Computed values

hydroxylated (-111) face of monoclinic-phase HfO2 bearing 2.3 terminal and 2.3 bridging OH groups per square nanometer, surface Hf atom (bonded to 6 O, and to F of the adsorbate; 1.9 Å below the adsorbate-free surface's top heavy atom) beside intact adsorbed CHF3, θ = 0.76 nm⁻² | HSE06 ΔSCF on r²SCAN+rVV10 geometries (remark: its lab check passed, but had no case like this; less sure for a transition metal in a compound) | ΔEB(Hf 4f7/2) relative to the substrate line: 0.27 eV